neutral Si–O bond hydrolysis in Si(OSiH₃)F₂–OSiH₃ (SiO₂ cluster model) in water (+2 explicit H2O, pure H2O, associative) was studied in DLPNO-CCSD(T)/CBS//B3LYP-D4 plus ωB97M-V/SMD solvation (remark: this method missed its lab check), where its Gibbs free energy barrier at 25 °C (largest rise from the reactants or any preceding minimum) equals 71.7 kJ/mol and its lg(k/s⁻¹) per bond from Eyring theory in pure H2O at 25 °C equals 0.2.